Mg3TeSe2 in P63/mmc
functional: r2SCAN+rVV10
bulk modulus: 61 GPa

Ca2B2O5 (calcium pyroborate) in P21/c
functional: DFT (r2SCAN)
bulk modulus: 89 GPa